A C atom (in C3H9Si; bonded to 3 H and Si; one of 3 alike) of the adsorbed product of the step C-H* + SiMe3(NMe2) → C-SiMe3* + HNMe2 on diamond(111)-H, every outermost C atom singly capped by H (surface coverage 1.14 nm⁻²) was studied in PBEsol ΔSCF on r²SCAN+rVV10 geometries (remark: its lab check passed, but had no case like this; the product may have lower forms), where its C 1s binding energy (referenced to the vacuum level of the adsorbate-free surface, calibrated to one measured line) equals 288.41 eV and its C 1s chemical shift referenced to the substrate's own C 1s line equals 0.04 eV. A C atom (bonded to 3 H and C; 1.8 Å above the adsorbate-free surface's top heavy atom) of intact adsorbed GaEt3 on bare m-ZrO2(-111) surface (surface coverage 0.75 nm⁻²) was studied in HSE06 ΔSCF on r²SCAN+rVV10 geometries (remark: its lab check passed, but had no case like this), where its C 1s binding energy (referenced to the vacuum level of the adsorbate-free surface, calibrated to one measured line) equals 289.64 eV. Within r²SCAN ΔSCF on r²SCAN+rVV10 geometries, a C atom (bonded to H, 2 C and Ru, and to Hf of the surface; one of 2 alike) of intact adsorbed Ru(EtCp)2 on bare m-HfO2(001) surface (surface coverage 0.95 nm⁻²) (remark: its lab check passed, but had no case like this; the surface is metastable, as it has a lower form; partly dissociated, with a bond stretched by over 18%; a bond of the surface opens) is found to have a C 1s binding energy (referenced to the vacuum level of the adsorbate-free surface, calibrated to one measured line) of 289.97 eV. Within PBEsol ΔSCF on r²SCAN+rVV10 geometries, a C atom (in C2H5; bonded to 2 H and C, and to 3 W of the surface; one of 2 alike) of the adsorbed product of the step ZnEt* → Zn* + Et* (earlier: ZnEt2 dissociates at its bond to Et) on bare W(110) (coverage 0.88 per nm²) (remark: its lab check passed, but had no case like this; the product may have lower forms) is found to have a C 1s core-level binding energy relative to EF (calibrated against one experimental peak) of 284.96 eV. A C atom (bonded to O and 2 C, and to As of the surface) of intact adsorbed hexafluoroacetylacetone (enol) on pristine GaAs (110) facet (surface coverage 0.74 nm⁻²) was studied in PBEsol ΔSCF on r²SCAN+rVV10 geometries (remark: its lab check passed, but had no case like this), where its C 1s binding energy (referenced to the vacuum level of the adsorbate-free surface, calibrated to one measured line) equals 291.51 eV. A C atom (bonded to H and 2 O) of intact adsorbed HCOOH on clean Pd(111) surface (surface coverage 0.95 nm⁻²) was studied in RPBE ΔSCF on r²SCAN+rVV10 geometries, where its C 1s core-level binding energy relative to EF (calibrated against one experimental peak) equals 287.35 eV. A C atom (bonded to 2 O and C, and to O of the surface) of intact adsorbed acetic acid on hydroxylated α-Al2O3(1-102), with 4.1 terminal OH and 4.1 bridging OH per nm² (coverage 0.82 per nm²) was studied in r²SCAN ΔSCF on r²SCAN+rVV10 geometries (remark: a bond of the surface opens), where its C 1s binding energy (referenced to the vacuum level of the adsorbate-free surface, calibrated to one measured line) equals 294.60 eV. A C atom (bonded to 3 H and F) of intact adsorbed CH3F on clean (001)-oriented C54 TiSi2 surface (surface coverage 0.64 nm⁻²) was studied in PBEsol ΔSCF on r²SCAN+rVV10 geometries (remark: its lab check passed, but had no case like this; the thin slab distorts; the surface is metastable, as it has a lower form), where its C 1s core-level binding energy relative to EF (calibrated against one experimental peak) equals 287.30 eV. A C atom (bonded to O and Mo; one of 5 alike) of intact adsorbed Mo(CO)6 on bare β-Ga2O3 (010) surface (surface coverage 0.73 nm⁻²) was studied in r²SCAN ΔSCF on r²SCAN+rVV10 geometries (remark: its lab check passed, but had no case like this; the surface is metastable, as it has a lower form; less sure, as electrons probably drifted into a level that the hole pulls down), where its C 1s binding energy (referenced to the vacuum level of the adsorbate-free surface, calibrated to one measured line) equals 293.39 eV. Within RPBE ΔSCF on r²SCAN+rVV10 geometries, a C atom (bonded to 2 H, N and C; one of 8 alike) of intact adsorbed Hf(NEt2)4 on clean Ru(0001) surface (surface coverage 0.63 nm⁻²) (remark: its lab check passed, but had no case like this) is found to have a C 1s core-level binding energy relative to EF (calibrated against one experimental peak) of 285.52 eV. A C atom (bonded to H, 2 C and Mo, and to Co of the surface) of intact adsorbed Mo(C6H6)2 on clean Co(0001) surface (surface coverage 1.19 nm⁻²) was studied in PBEsol ΔSCF on r²SCAN+rVV10 geometries (remark: its lab check passed, but had no case like this; partly dissociated, with a bond stretched by over 18%), where its C 1s core-level binding energy relative to EF (calibrated against one experimental peak) equals 284.31 eV. Within PBEsol ΔSCF on r²SCAN+rVV10 geometries, a C atom (in C8H21N2Si; bonded to 3 H and C; one of 6 alike) of reacted SiH2(NHtBu)2 (split into C8H21N2Si (on Mo) and H (on Mo)) on clean Mo(110) surface (surface coverage 0.65 nm⁻²) (remark: its lab check passed, but had no case like this; other products may be lower) is found to have a C 1s core-level binding energy relative to EF (calibrated against one experimental peak) of 284.59 eV. A C atom (in C5H7O2; bonded to H and 2 C) of reacted acetylacetone (enol) (split into C5H7O2 (on Si) and H (on Si)) on clean Si(111)(2×2), adatom–rest-atom model (surface coverage 0.65 nm⁻²) was studied in PBEsol ΔSCF on r²SCAN+rVV10 geometries (remark: the real surface's full reconstruction is left out; other products may be lower; less sure, as electrons probably drifted into a level that the hole pulls down), where its C 1s binding energy (referenced to the vacuum level of the adsorbate-free surface, calibrated to one measured line) equals 289.65 eV. Within PBEsol ΔSCF on r²SCAN+rVV10 geometries, a C atom (in CH3; bonded to 3 H, and to Si of the surface) of reacted AlMeCl2 (split into AlCl2 (on Co) and CH3 (on Si)) on clean Si-Co-Si trilayer-terminated CoSi2(111) (surface coverage 0.91 nm⁻²) (remark: its lab check passed, but had no case like this; other products may be lower) is found to have a C 1s core-level binding energy relative to EF (calibrated against one experimental peak) of 283.11 eV. A C atom (bonded to 3 H and C; one of 4 alike) of intact adsorbed Hf(NEtMe)4 on bare β-Si3N4 (0001) surface (surface coverage 0.67 nm⁻²) was studied in HSE06 ΔSCF on r²SCAN+rVV10 geometries (remark: its lab check passed, but had no case like this; the surface is metastable, as it has a lower form; partly dissociated, with a bond stretched by over 18%), where its C 1s binding energy (referenced to the vacuum level of the adsorbate-free surface, calibrated to one measured line) equals 290.44 eV. A C atom (in C12H29O4Zr; bonded to 3 H and C; one of 8 alike) of reacted Zr(OiPr)4 (turned into C12H29O4Zr (with H from the slab, on O)) on α-cristobalite SiO2(101) with 4.9 Q³ silanols/nm² (surface coverage 0.61 nm⁻²) was studied in r²SCAN ΔSCF on r²SCAN+rVV10 geometries (remark: its lab check passed, but had no case like this; other products may be lower), where its C 1s binding energy (referenced to the vacuum level of the adsorbate-free surface, calibrated to one measured line) equals 289.79 eV. Within RPBE ΔSCF on r²SCAN+rVV10 geometries, a C atom (in C5H7O2; bonded to H and 2 C, and to Rh of the surface) of the adsorbed product of the step Cu(acac)2 → Cu(acac)* + acac* on clean Rh(111) surface (surface coverage 1.01 nm⁻²) (remark: its lab check passed, but had no case like this; the product may have lower forms) is found to have a C 1s core-level binding energy relative to EF (calibrated against one experimental peak) of 283.87 eV. A C atom (in C6H18N3Zr; bonded to 3 H and N; one of 6 alike) of the adsorbed product of the step O-H* + Zr(NMe2)4 → O-Zr(NMe2)3* + HNMe2 on hydroxylated hexagonal (wurtzite) ZnO(10-10) with terminal OH at 3.0, bridging OH at 3.0 and H2O at 3.0 per nm² (surface coverage 0.75 nm⁻²) was studied in HSE06 ΔSCF on r²SCAN+rVV10 geometries (remark: its lab check passed, but had no case like this; the product may have lower forms), where its C 1s binding energy (referenced to the vacuum level of the adsorbate-free surface, calibrated to one measured line) equals 290.04 eV. A C atom (bonded to O and S, and to N of the surface) of intact adsorbed COS on pristine TiN (100) facet (surface coverage 0.86 nm⁻²) was studied in RPBE ΔSCF on r²SCAN+rVV10 geometries (remark: its lab check passed, but had no case like this), where its C 1s core-level binding energy relative to EF (calibrated against one experimental peak) equals 286.76 eV. A C atom (in C3H9Si; bonded to 3 H and Si; one of 3 alike) of the adsorbed product of the step SiHMe3 → SiMe3* + H* on clean Al(111) surface (surface coverage 0.91 nm⁻²) was studied in RPBE ΔSCF on r²SCAN+rVV10 geometries (remark: its lab check passed, but had no case like this; the product may have lower forms), where its C 1s core-level binding energy relative to EF (calibrated against one experimental peak) equals 284.02 eV. Within r²SCAN ΔSCF on r²SCAN+rVV10 geometries, a C atom (bonded to 2 H and 2 C) of intact adsorbed CpH on Ir(111) with one fcc-bound O atom per four top-layer Ir atoms (2×2 periodicity) (surface coverage 0.98 nm⁻²) (remark: its lab check passed, but had no case like this; a bond of the surface opens) is found to have a C 1s core-level binding energy relative to EF (calibrated against one experimental peak) of 284.12 eV. Within PBEsol ΔSCF on r²SCAN+rVV10 geometries, a C atom (in C2H5; bonded to 3 H and C; one of 2 alike) of reacted AlEt3 (split into C2H5Al (on Pt) and 2 × C2H5 (on Pt)) on clean Pt(111) surface (surface coverage 0.94 nm⁻²) (remark: its lab check passed, but had no case like this; other products may be lower) is found to have a C 1s core-level binding energy relative to EF (calibrated against one experimental peak) of 283.62 eV. A C atom (bonded to O and Co; one of 2 alike) of intact adsorbed dicobalt hexacarbonyl tert-butylacetylene on TaN(100) (cubic, clean, distorted) (surface coverage 0.65 nm⁻²) was studied in RPBE ΔSCF on r²SCAN+rVV10 geometries (remark: its lab check passed, but had no case like this; the thin slab distorts; the surface is metastable, as it has a lower form; a lower magnetic state wasn't used; partly dissociated, with a bond stretched by over 18%; the slab is probably too thin, so it may be 0.4 eV off), where its C 1s core-level binding energy relative to EF (calibrated against one experimental peak) equals 285.95 eV. A C atom (bonded to 3 H and N; one of 6 alike) of intact adsorbed HfCp(NMe2)3 on bare Si0.5Ge0.5(100), with buckled dimers (p(2×2)) (coverage 0.82 per nm²) was studied in HSE06 ΔSCF on r²SCAN+rVV10 geometries (remark: its lab check passed, but had no case like this; one random arrangement of the alloy; partly dissociated, with a bond stretched by over 18%; at best metastable, as a reacted form is lower), where its C 1s binding energy (referenced to the vacuum level of the adsorbate-free surface, calibrated to one measured line) equals 290.06 eV.